In3Ga4AlSb8 (Cm), neutral Ga vacancy (site 1 of 4), 48-atom cell
functional: PBEsol
remark: doubtful: the moment doesn't fit the electron count, so bands are partly filled on this k-mesh
net μ_spin per cell: 0.605 μB
maximum local spin moment: 0.062 μB

Ti4TaMn (C2/m, #12), (010) surface plane, film 4.4 angstroms in thickness
functional: PBEsol
D(E) averaged from about 0.2 eV below to about 0.2 eV above EF: 1.547 states/eV per atom

PbSnSSe (R3m, #160), (11-20) surface plane, film 10.5 angstroms in thickness
functional: HSE06
remark: doubtful: the cells may differ in a second way, such as a distortion that only some of them made, so their differences needn't come from the stated change
ionisation energy: 4.6 eV

PtNi2Cu3 (P-6m2), (11-20) surface, 6.4 Å film
functional: HSE06
remark: doubtful
workfunction: 4.6 eV